We ran HSE06 on V_Ti (q = 0) in Ba2Ti2O5 (space group #123) (36-atom simulation cell) and found that its DOS within ~0.4 eV of EF is 0.258 states/eV per atom. When the (100) surface of IrRhCo2 (space group I-4m2) (5.4 Å film) is calculated with vdW-DF-cx, the total magnetic moment per atom is 1.03 μB per atom. When the (110) surface of TiFe2Rh (space group F-43m) (8.3 Å film) is calculated with WC (remark: doubtful), the WF is 4.59 eV. When V_In (q = 0) in ordered In0.5Al0.5As0.5Sb0.5 (space group #31) (32-atom simulation cell) is calculated with HSE06, the theoretical occupied-unoccupied gap is 0.000 eV. When Co_Ni (q = 0) in Co2Pt3Ni (space group #147) (36-atom simulation cell) is calculated with HSE06 (remark: doubtful: the cells may be in different spin or electronic states, so their differences needn't come from the stated change), the DOS within ~0.4 eV of EF is 0.325 states/eV per atom, the spin polarisation in the vicinity of the Fermi level is -12.34 %, the cell spin magnetic moment is 38.94 μ_B and the maximum spin magnetic moment on a single atom is 2.320 μ_B. We ran N12-SX on WPt5 (space group #155) and found that its DOS within ~0.4 eV of EF is 0.611 states/eV per atom. We ran OFR2 on NbNi2Al (space group P63/mmc) and found that its DOS within ~0.4 eV of EF is 0.562 states/eV per atom. We ran LDA on V_Ti (q = 0) (site 3 of 4) in Ti4GeSb7 (space group #6) (24-atom cell, μi = μi(pure element)) (remark: doubtful: it includes the strain energy of another functional's geometry) and found that its defect formation enthalpy ΔHf is 2.14 eV. When H_i (q = 0) in Pd6CuZn2 (space group #69) (27-atom simulation cell) is calculated with PBEsol, the DOS within ~0.4 eV of EF is 0.563 states/eV per atom. When V_Sc (q = 0) (site 4 of 4) in ordered Sc0.5In0.125Ga0.375N (space group #156) (48-atom simulation cell) is calculated with PBEsol, the cell spin magnetic moment is 2.999 μ_B and the maximum spin magnetic moment on a single atom is 0.571 μ_B. When V_Br (q = 0) in Cs2NaAsBr6 (space group #225) (30-atom simulation cell) is calculated with PBEsol+D3(BJ), the cell spin magnetic moment is 1 μ_B and the maximum spin magnetic moment on a single atom is 0.708 μ_B. We ran r2SCAN on Ag4Zn (space group C2/m) and found that its minimum nearest-neighbour distance is 2.834 Å. We ran r2SCAN+rVV10 on V5Mo4Rh (space group P4/mmm) and found that its DOS within ~0.2 eV of EF is 0.725 states/eV per atom. When Ni5Al2Ge (space group #12) is calculated with HISS, the DOS within ~0.4 eV of EF is 0.349 states/eV per atom. When a (100)-oriented surface of ordered Mn2Ga0.5Al2.5 (space group #12) (d_slab = 17.7 Å) is calculated with AM05, the total magnetic moment per atom is 1.00 μB per atom. When YbHg2 (space group #191) is calculated with HSE03, the DOS within ~0.2 eV of EF is 0.432 states/eV per atom and the ⟨vF⟩ is 6.222 10⁵ m/s. When CsRbH2Cl4 (space group I422) is calculated with r2SCAN, the second-order elastic constant C44 is 5.34 GPa, the Poisson's ratio νH in the Hill approximation is 0.315, the longitudinal sound velocity vl (polycrystalline) is 2.877 km/s, the polycrystalline transverse sound velocity is 1.496 km/s and the θD from the mean sound velocity is 163.4 K. We ran HSE06 on MgCd2Zn3O6 (space group #157) and found that its direction-averaged hole mass mh (harmonic mean) is 0.775 m0. We ran HSE06 on a (010)-oriented surface of ordered PbCdS1.5Te0.5 (space group #8) (d_slab = 6.1 Å) (remark: doubtful: the cells may differ in a second way, such as a distortion that only some of them made, so their differences needn't come from the stated change) and found that its surface energy σ is 0.26 J/m^2. When As_O in BaCu2O2 (space group #141) (1 of 12 replaced) is calculated with LDA+U, the cell spin magnetic moment is 0.998 μ_B and the maximum spin magnetic moment on a single atom is 0.333 μ_B. We ran PBEsol on a (001)-oriented surface of BaSiSe3 (space group #12) (d_slab = 5.3 Å) and found that its valence band maximum below the vacuum level is 5.19 eV. When FeCo3Ga2 (space group #123) is calculated with PET-OMat-S (machine-learned potential), the average volume per atom is 11.9 Å³/atom. We ran r2SCAN on Cl substituting for Se in TiSn3S6Se2 (space group R-3m) (1 in 4) and found that its energy of substitution is -0.84 eV. We ran LDA on V_Ba (q = 0) in BaTi5O11 (space group #14) (68-atom simulation cell) (remark: doubtful: a missing or small moment may come from starting with too little spin, or none) and found that its cell spin magnetic moment is 0.000 μ_B and its maximum spin magnetic moment on a single atom is 0.000 μ_B.